MgMnSi (space group P4/nmm), (100) surface, 5.7 Å film / BEEF-vdW / magnetic moment: 0.78 μB/atom
CrRh3 (space group #139) / DFT (PBEsol) / magnetic moment: 0.28 μB/atom
La2O3-type U2N3 / HSEsol / magnetic moment: 0.60 μB/atom
Rh4Co (space group #87), (110) face, d_slab = 4.2 Å / r2SCAN meta-GGA / magnetic moment: 1.51 μB/atom
BaCuCrAs2 (space group #119), (100) face, d_slab = 6.1 Å / HSE06 hybrid DFT (remark: doubtful: the cells may differ in a second way, such as a distortion that only some of them made, so their differences needn't come from the stated change) / magnetic moment: 0.59 μB/atom
Ti4CoPd (space group #123), (110) face, d_slab = 8.5 Å / r2SCAN+rVV10 / magnetic moment: 0.35 μB/atom
Pt2NiAg (space group R-3m), (11-20) surface, 6.8 Å film / HISS (remark: doubtful: the run may have ended in a false, metastable or unconverged electronic or spin state) / magnetic moment: 0.38 μB/atom
FePt3Ga (space group #15), (100) face, d_slab = 6.5 Å / HSE06 hybrid DFT / magnetic moment: 0.81 μB/atom
Sr2UNiO6 (space group #225) / PBEsol+U / magnetic moment: 0.20 μB/atom
Ti5Zn4Al (space group P4/mmm) / DFT-LDA / magnetic moment: 0.00 μB/atom
Ru4FeGa5 (space group #123) / N12 / magnetic moment: 0.11 μB/atom
Cr3Co, (001)-oriented slab, ~8 Å thick ({110} of the parent cubic lattice), outermost Co replaced by Cu / DFT (PBEsol) (remark: doubtful) / magnetic moment: 0.66 μB/atom